LDA on r2SCAN+rVV10 geometries run on a shorted capacitor of tetragonal (P4mm) PbZr0.5Ti0.5O3 (001) between Au(001) electrodes, 16 cation planes thick, ending in (Zr,Ti)O2 below and PbO above, ordered alloy, fcc Au strained to fit the film, abrupt single-domain model, polarized away from the top interface (remark: not checked against measurements; sensitive to the k-mesh) finished: Ez in the film (+z along the out-of-plane polarization) = -4.9 MV/cm